Computed values

stannite Cu₂HgSiTe₄ [I4̄2m], Pd substituting for Cu (Pd_{Cu}), 1 out of 8 by HSE06 -> theoretical width of the largest electronic gap close to EF 0.516 eV, theoretical E_LUMO − E_HOMO 0.000 eV
rhombohedral Au₂Mg₄Sn (0001) surface [R3̄m], slab thickness = 7.7 Å by GGA-PBEsol -> electronic DOS in a window of about ±0.2 eV centered on the Fermi energy 0.316 states/eV per atom
Zn4SSe2Te [I-4], neutral Zn-on-S antisite, 32-atom cell by GGA-PBEsol (remark: doubtful: the moment doesn't fit the electron count, so bands are partly filled on this k-mesh) -> total spin magnetic moment of the cell 0.812 Bohr magnetons, largest local spin magnetic moment μ_spin 0.093 Bohr magnetons
tetragonal Ag₂Cd₅MgY₈ [I4/mmm] by GGA-PBEsol -> volume per atom 24.7 Å3/atom
monoclinic BiCuSe₃Sn (010) surface [P2₁/m], slab thickness = 8.1 Å by GGA-PBEsol -> surface energy per unit area 0.32 J/m^2
hexagonal Au₃Ga₆Sr₂ (101̄0) surface [P6̄2m], slab thickness = 13.6 Å by HISS -> theoretical band-gap energy 0.00 eV
tetragonal Ru₂Y₃Zn [P4/mmm] by GGA-PBEsol -> volume per atom 20.0 Å3/atom
At2Br [C2] by LDA -> electron effective mass 0.51 m_0
trigonal Bi₄InTe₇ [P3̄m1], neutral Te vacancy defect (v_{Te}) (site 3 of 4), 36 atoms/cell by HSE06+D3(BJ) -> electronic DOS in a window of about ±0.4 eV centered on the Fermi energy 0.243 states/eV per atom
cubic AgInPdRh (110) surface [F4̄3m], slab thickness = 4.5 Å by r²SCAN -> electronic DOS in a window of about ±0.2 eV centered on the Fermi energy 0.539 states/eV per atom
monoclinic MgSe₃SiTeTl₂ [Cm] by AM05 -> reciprocal of the direction-averaged inverse hole effective mass 0.491 m_0, mixing energy relative to MgTl₂SiTe₄ and MgTl₂SiSe₄ in the I4̄2m structure 4.666 meV atom⁻¹
orthorhombic BRh₆Zn₅ (001) surface [Immm], slab thickness = 12.2 Å by MACE-MPA-0 (machine-learned potential) -> surface energy per unit area 1.50 J/m^2
orthorhombic Al₂CuGaIr₂Ti₃ (010) surface [Amm2], slab thickness = 6.2 Å by HSE12s -> theoretical band-gap energy 0.00 eV
tetragonal AgCr₂O₈Sc [I4̄m2], neutral O vacancy defect (v_{O}) (2-fold site), 36-atom simulation cell, with respect to the elemental phases by r²SCAN (remark: doubtful) -> formation energy 1.93 eV
rhombohedral AlCCr₂ [R3̄m], Ga substituting for Al (Ga_{Al}), 1 out of 7 by GGA-PBEsol (remark: doubtful: the average over energy may be far from the value at the Fermi level itself, and can even change the other way) -> near-EF spin polarization -11.69 %
ZrTeS4, neutral Te-on-Zr antisite in a sheet, 36-atom cell by HSE06 -> CBM depth below vacuum 4.68 eV